Computed values

crystal; symmetry; case; theory; result
Ca₄Ir₂Co₂AlGa; C2, no. 5; -; MACE-MPA-0 (machine-learned potential); formation energy from the elements -0.39 eV/atom
Cs₃TaSe₄; I4̄2m, no. 121; at 1.5 gigapascals; HSE06 hybrid DFT; "calculated E_g^dir 3.093 eV; hole effective mass (harmonic mean over directions) 1.770 mₑ"